First-principles data

According to SCAN+rVV10, Si$_3$Ge$_2$Sn [P3m1, No. 156] (-2.4% strain applied along the [0001] axis) (remark: doubtful: the gap is so narrow that the bands may be crossed or inverted) has a computed minimum direct band gap of 0.098 eV.